Computed values

Task: estimate the RPBE//rev-vdW-DF2 result for SiH$_3$CH$_3$* → CH$_3$* + SiH$_3$* on tetragonal MoSi$_2$(112) (Si-terminated) with 16.9 F/nm² preadsorbed (1.24 nm² cell) (remark: the layer has a lower arrangement that the search missed; the surface itself rearranges; the layer rearranges into a higher form than its reference, and a lower one may exist; may include a further rebuilding of the surface; the clean surface was searched harder than the layer; it binds differently on the clean surface).
Answer: energy of the transition state less that on the clean surface, both relative to the gas 2.94 eV

Q: What does r²SCAN+rVV10 give for HfO$_2$ (polar orthorhombic, No. 29) doped with Ga and V on 9.38% and 9.38% of the cation sites respectively (stress-free, one quasi-random Hf26Ga3V3O64 cell)?
A: The mean static permittivity (at fixed strain) is 30.0, the static permittivity along the long axis a (at fixed strain) is 28.3, the static permittivity along b (at fixed strain) is 29.1 and the static permittivity along the polar axis c (at fixed strain) is 32.7.

Q: What does TASK on r²SCAN geometries give for Cd-doped 4H-SiC (P6₃mc, 1.56% of C sites substituted, 7.6×10²⁰ cm⁻³) (periodic array of neutral dopants, site beside 4 Si (hexagonal), at the undoped r2SCAN lattice, site symmetry 3m, no spin-orbit coupling) (remark: not checked against measurements)?
A: The calculated mean energy of the lowest minority-spin Cd p level in the gap (above the valence band edge) is 1.92 eV, the calculated bottom of the lowest minority-spin Cd p level in the gap (above the valence band edge) is 1.84 eV, the calculated top of the lowest minority-spin Cd p level in the gap (above the valence band edge) is 1.97 eV, the filling of the lowest minority-spin Cd p level in the gap is 100 % and the share on Cd of the lowest minority-spin Cd p level in the gap is 29 %.

Task: estimate the harmonic transition-state theory on optB88-vdW//rev-vdW-DF2 result for the reaction Cu(hfac)(cod)* → Cu(cod)* + hfac* on Al-terminated θ-CuAl2(001) precovered with 3.8 C2H5 per nm² (1.83 nm² cell, cod: 1,5-cyclooctadiene, hfac: hexafluoroacetylacetonate) (remark: the same calculation in rev-vdW-DF2 missed its lab check on clean surfaces' barriers; the layer rearranges into a higher form than its reference, and a lower one may exist; an adsorbed state may be short-lived; it may split as it lands; may be too fast, as any rise to the separated fragments isn't counted).
Answer: log10 of the forward rate constant in s⁻¹ (200 °C) 11.3, log10 of the forward rate constant in s⁻¹ (300 °C) 11.6 and log10 of the forward rate constant in s⁻¹ (400 °C) 11.8